DFT results

reduced-density amorphous InGaZnO4 (ρ = 4.75 g cm⁻³), H atom (of a hydroxyl; nearest O at 0.972 and 2.28 Å; its O has Ga at 1.90 Å (which has 4 O), Zn at 2.07 Å (5 O), In at 2.52 Å (5 O)) at interstitial H (charge -1; as a hydroxyl; nearest metals Ga at 2.5 Å, Zn at 2.5 Å, Ga at 2.9 Å, Zn at 2.9 Å and Zn at 3.2 Å); DFT-r2SCAN (remark: such values missed their lab check, which had only other elements; a learned potential made the glass; metals trap two of the electrons, and in HSE06 such forms are almost never as stable as charge +1; includes a lasting rearrangement of the glass); quadrupole coupling C_Q of ²H: 0.278 MHz; field-gradient asymmetry η: 0.05